{"formula": "Co2Ni", "sg": "Pnma", "case": "interstitial H", "xc": "r2SCAN meta-GGA", "H binding energy (one added atom) [eV]": -0.23, "relaxation volume of one H interstitial [Å3]": 2.2, "change in total magnetic moment of the cell on adding one H atom [μ_B]": -0.50}